| Formula | Symmetry | Case | Theory | Remark | Result |
|---|---|---|---|---|---|
| reaction iPr-amd* → CH3CH(CH3)NC(CH3)N* + CH3CHCH3* on Al/Cu-terminated θ-CuAl2(101) | - | iPr-amd: N,N'-diisopropylacetamidinate | rev-vdW-DF2 | this method missed its lab check | ETS − EIS, with the adsorbed reactant as initial state 1.65 eV |
| molybdenum carbide (Mo2C) | Pbcn, no. 60 | Hf diffusion by exchange with a vacancy, Mo-site substitution plus Mo vacancy, a < c < b cell convention, element-rich limits at the elemental phases or spontaneous vacancy onset, ignoring other compounds | PBEsol on r2SCAN geometries | the same calculation in r2SCAN missed its lab check; diffusion in real samples may be far faster | Mo-rich activation energy for diffusion via equilibrium vacancies 5.66 eV; C-rich activation energy for diffusion via equilibrium vacancies 5.35 eV |